We ran PBEsol ΔSCF on HSE06 geometries on an added Sb atom (bonded to 1 O at 2.02 Å and 2 Si at 2.61 to 2.62 Å; 0.1 Å into the Si from the interface) at a Si dangling bond (backed by two Si and one O) with Sb in place of the Si (charge 0; 0.1 Å into the Si from the interface) in a stack of Si(001)–HfO2 interface (remark: atoms' shifts narrowly missed their lab check; one small model of the interface) and found that its difference of the Sb 3d binding energy from that of gaseous SbH3 (the solid's counted from the valence band maximum of Si, and the gas's from the vacuum level) is -6.83 eV.